Computed values

Compound & Symmetry & System & Theory & Remark & ZPE-uncorrected E$_{bind}$(Cl_i–vacancy) with attraction taken as positive [eV] & Trapping energy of interstitial chlorine at the vacancy (positive if trapping is favourable, including r2SCAN zero-point energy) [eV] \\
\hline
orthorhombic MoN & Pnma & one Cl atom captured by the N monovacancy, Cl coordinated by 6 Mo and 7 N & RPBE on rescaled r2SCAN geometries & not checked against measurements; the small cell strains the interstitial, raising its energy & 3.62 & 3.62 \\
W & Pm-3n & Cl trapped at a vacancy, the lowest of the inequivalent W sites, Cl next to 8 W & PBEsol on rescaled r2SCAN geometries & not checked against measurements & 5.53 & 5.57 \\
orthorhombic RhSi & Pnma & one Cl atom captured by the Rh monovacancy, Cl coordinated by 4 Si and 1 Rh & r2SCAN+rVV10 on rescaled r2SCAN geometries & not checked against measurements & 3.84 & 3.84 \\